DFT results

rev-vdW-DF2 predicts that Se-for-N substitution in a suspended h-BN monolayer (remark: depends on the cell's size; not checked against measurements) has a formation energy when neutral (from solid Se and N2 gas) of 5.60 eV.
HSE predicts that C substituting for Se in free-standing monolayer 2H-WSe<sub>2</sub> (remark: a lower bound, as the guest's own compounds aren't counted; not checked against measurements) has an E<sub>f</sub>(q=0) under W-rich conditions with graphite as the C reference of 2.34 eV and an E<sub>f</sub>(q=0) under Se-rich conditions with graphite as the C reference of 3.31 eV.
r2SCAN+rVV10 predicts that the S adatom on freestanding 1L-WS<sub>2</sub> (2H, biaxial strain ε = +4%) (remark: not checked against measurements) has a formation energy of the neutral defect relative to α-S of 1.14 eV, a ΔE<sub>f</sub>, neutral charge state, W-rich conditions of 2.34 eV and a ΔE<sub>f</sub>, neutral charge state, S-rich conditions of 1.14 eV.
r2SCAN+rVV10 predicts that Mg substituting for Mo in free-standing monolayer 2H-MoS<sub>2</sub> (remark: not checked against measurements) has a ΔH<sub>f</sub>(q = 0) vs hcp Mg and bcc Mo of 3.59 eV.
r2SCAN+rVV10 predicts that N on Se's site in free-standing monolayer 1T-PtSe2 (remark: a lower bound, as the guest's own compounds aren't counted; not checked against measurements) has a defect formation energy in the neutral charge state, Pt-rich limit, N<sub>2</sub> gas as the N reservoir of 2.66 eV and a defect formation energy in the neutral charge state, Se-rich limit, N<sub>2</sub> gas as the N reservoir of 3.19 eV.
rev-vdW-DF2 predicts that a vacancy of Sn beside a vacancy of S in free-standing monolayer 1T-SnS2 (remark: depends on the cell's size; not checked against measurements) has a formation energy when neutral (from α-Sn and α-S) of 3.84 eV, a ΔE<sub>f</sub>, neutral charge state, Sn-rich conditions of 3.28 eV and a ΔE<sub>f</sub>, neutral charge state, S-rich conditions of 2.73 eV.
r2SCAN+rVV10 predicts that Nb on Mo's site in free-standing monolayer MoSi2N4 (remark: not checked against measurements) has a neutral formation energy from bcc Nb and bcc Mo of -0.32 eV.
rev-vdW-DF2 gives Ge on Ga's site in free-standing monolayer GaS (remark: not checked against measurements) a formation energy when neutral (from diamond-structure Ge and solid Ga) of 1.87 eV.
r2SCAN+rVV10 gives Sn substitutional at the In site of freestanding single-layer InSe (remark: not checked against measurements) a formation energy when neutral (from α-Sn and solid In) of 1.47 eV.
HSE gives O2 on Te's site in free-standing monolayer 2H-MoTe2 (remark: a lower bound, as the guest's own compounds aren't counted; not checked against measurements) a defect formation energy in the neutral charge state, Mo-rich limit, O<sub>2</sub> gas as the O reservoir of -2.17 eV and a defect formation energy in the neutral charge state, Te-rich limit, O<sub>2</sub> gas as the O reservoir of -1.67 eV.
rev-vdW-DF2 gives an interstitial of Ni within the atomic layer of free-standing single-layer GaSe (remark: not checked against measurements) a formation energy for charge state q = 0, with μ_Ni from face-centered cubic Ni of 0.84 eV.
rev-vdW-DF2 gives a vacancy of W in free-standing monolayer 2H-WTe2 (remark: not checked against measurements) a neutral defect formation energy referenced to bcc W of 3.23 eV.
rev-vdW-DF2 predicts that O2 on Se's site in free-standing monolayer PdSe2 (pentagonal) (remark: not checked against measurements) has a zero-charge defect formation energy, reservoirs O<sub>2</sub> gas and elemental solid Se of -0.75 eV.
rev-vdW-DF2 gives freestanding 2H-MoSe<sub>2</sub> monolayer with one Se vacancy (remark: not checked against measurements) an uncharged defect formation energy with solid selenium as the reservoir of 2.66 eV, a ΔE<sub>f</sub>, neutral charge state, Mo-rich conditions of 1.74 eV and a ΔE<sub>f</sub>, neutral charge state, Se-rich conditions of 2.66 eV.
r2SCAN+rVV10 gives monolayer 1T-HfS<sub>2</sub> (free-standing) containing OH_S (remark: depends on the cell's size; not checked against measurements) a formation energy when neutral (from O2 gas, H2 gas and α-S) of -1.65 eV.
HSE predicts that Ge replacing one Sn atom in isolated 1L puckered SnS (remark: a lower bound, as the guest's own compounds aren't counted; not checked against measurements) has an E<sub>f</sub> (q = 0, Sn-rich, μ_Ge = μ(diamond-structure Ge)) of 0.41 eV and an E<sub>f</sub> (q = 0, S-rich, μ_Ge = μ(diamond-structure Ge)) of -0.40 eV.